Computed values

We ran RPBE//rev-vdW-DF2 on the reaction CHCCHCHC* → CCHCHC* + CH* on W(110) and found that its activation barrier from the adsorbed reactant is 0.95 eV.
We ran RPBE on rescaled r2SCAN geometries on a suspended (110)-oriented film, 1.24 nm in thickness, of ruthenium monosilicide in Pm-3m (6 ML thick) (remark: this method missed its lab check on elements' work functions) and found that its work function is 4.79 eV.
When the gas-phase reaction CH3CH(OH)CH2NCH2 → CH2CHCH2NCH2 + H2O is calculated with optB88-vdW//PBE0-D3(BJ) (remark: not checked against measurements), the reaction enthalpy at 298 K is 67.7 kJ/mol.
We ran r2SCAN+rVV10 on the reaction Si-CH3 + HF → Si-F + CH4 of one molecule with one Si-CH3 bond in hydrogenated amorphous silicon carbide (a-SiC:H, 42 at.% H, Si₄₀C₄₄H₆₀ cell) (at one 1.86 Å bond picked as typical, with the attacked Si bonded to 4 C, and the leaving C to 3 H and 1 Si at angles of 107°, 113° and 114° to the bond, at the transition state) (remark: the glass is a bond-switching model; other bonds change too) and found that its imaginary wavenumber with the rest of the glass held still is 129 cm-1, its distance from the attacked Si to the leaving C is 2.39 Å, its distance from the attacked Si to the molecule's F is 2.78 Å, its distance from the molecule's F to the transferred H is 1.72 Å and its distance from the leaving C to the transferred H is 1.13 Å.